With PBEsol, we obtain for a ruthenium substitutional on tantalum (Ru_Ta) (6-fold site) in ε-tantalum(III) nitride [P-62m] (1 in 18) a substitution energy of 4.32 eV.
With r²SCAN+rVV10, we obtain for Pt substituting for Fe (site 2 of 2) in Mn3Fe4 [R3] (1 in 20) (remark: doubtful: it includes the strain energy of another functional's geometry) a substitution energy of -3.63 eV.
Calculations on an antimony substitutional on tin (Sb_Sn) in monoclinic Ba2ZnSn [P21/m] (1 in 8) with SOGGA11 (remark: doubtful: it includes the strain energy of another functional's geometry) yield a substitution energy of -0.61 eV.
With MACE-MPA-0 (machine-learned potential), we obtain for a lead substitutional on antimony (Pb_Sb) in tetragonal Au7AgIn2Sb2 [I4/mmm] (1 in 4) a substitution energy of -0.03 eV.
With r²SCAN+rVV10+SOC, we obtain for a lithium substitutional on copper (Li_Cu) in orthorhombic Sc5Fe2Cu [Fmmm] (1 in 4) (remark: doubtful: it includes the strain energy of another functional's geometry) a substitution energy of 1.12 eV.
With PET-OMat-S (machine-learned potential), we obtain for a calcium substitutional on lanthanum (Ca_La) (17-fold site) in monoclinic La3Ru2Zn9 [C2/m] (1 in 6) a substitution energy of 0.48 eV.
With PET-OMAD-S (machine-learned potential), we obtain for Ba substituting for La in LaTi2Rh2 [I4/mmm] (1 in 5) a substitution energy of 1.20 eV.
With PBEsol, we obtain for an iron substitutional on calcium (Fe_Ca) in powellite (calcium molybdenum oxide) (1 in 4) a substitution energy of 6.58 eV.
Calculations on a molybdenum substitutional on titanium (Mo_Ti) (6-fold site) in cubic Ti2Ni [Fd-3m] (1 in 16) with rVV10 (remark: doubtful: it includes the strain energy of another functional's geometry) yield a substitution energy of 0.56 eV.
With SCAN+rVV10, we obtain for As substituting for N in Hf2InN [R-3m] (1 in 7) (remark: doubtful: it includes the strain energy of another functional's geometry) a substitution energy of 3.88 eV.
With MS1, we obtain for a bismuth substitutional on cadmium (Bi_Cd) (site 3 of 4) in triclinic Cd4Zn2S3Te3 [P1] (1 in 8) (remark: doubtful: it includes the strain energy of another functional's geometry) a substitution energy of 2.14 eV.
Calculations on Cu substituting for Ni in TiRuNiAl [F-43m] (1 in 8) with mBEEF (remark: doubtful: it includes the strain energy of another functional's geometry) yield a substitution energy of 0.82 eV.
Calculations on a silver substitutional on platinum (Ag_Pt) (next to 8 Al and 2 Cu) in tetragonal RhPt2CuAl8 [P422] (1 in 4) with SevenNet-0 (machine-learned potential) yield a substitution energy of 2.81 eV.
With HSE06, we obtain for Se substituting for B in AlB2-type ScB2 [P6/mmm] (1 in 16) a substitution energy of 1.96 eV.
With r2SCAN, we obtain for a bismuth substitutional on molybdenum (Bi_Mo) (site 2 of 2) in monoclinic Zn3Mo2O9 [P21/m] (1 in 4) a substitution energy of 7.95 eV.
Calculations on Sb substituting for Se (next to 3 Pt) in Sn3PtS6Se2 [P3m1] (1 in 6) with optB86b-vdW (remark: doubtful: it includes the strain energy of another functional's geometry) yield a substitution energy of 0.81 eV.
Calculations on a tantalum substitutional on lead (Ta_Pb) in galena (lead monosulfide) (1 in 16) with LAK (remark: doubtful: it includes the strain energy of another functional's geometry) yield a substitution energy of 2.56 eV.
Calculations on Co substituting for Ni (site 2 of 2) in RuNi4Si10 [C2/m] (1 in 12) with PBEsol yield a substitution energy of -0.51 eV.
With PET-OMAD-S (machine-learned potential), we obtain for an antimony substitutional on titanium (Sb_Ti) in MAX-phase Ti2AlN (1 in 16) a substitution energy of 4.45 eV.
With MACE-MPA-0 (machine-learned potential), we obtain for As substituting for S (site 1 of 2) in AuAgS4 [P2/c] (1 in 16) a substitution energy of 0.10 eV.
With MACE-MPA-0 (machine-learned potential), we obtain for Si substituting for P (next to 1 Al and 3 Ga) in Ga2AlBP4 [P3m1] (1 in 16) a substitution energy of 1.61 eV.
With r²SCAN+D3(BJ)-ATM, we obtain for a selenium substitutional on oxygen (Se_O) (site 3 of 4) in monoclinic Ti6O7 [C2/m] (1 in 14) a substitution energy of 5.10 eV.
With BEEF-vdW, we obtain for Zn substituting for In (site 4 of 4) in Ca2LaIn9 [P4/mmm] (1 in 18) (remark: doubtful: it includes the strain energy of another functional's geometry) a substitution energy of 0.31 eV.
Calculations on a gallium substitutional on germanium (Ga_Ge) (next to 4 Ni, 4 Pd and 1 Ti) in tetragonal TiPdNi2Ge2 [P4mm] (1 in 8) with LDA (remark: doubtful: it includes the strain energy of another functional's geometry) yield a substitution energy of 0.09 eV.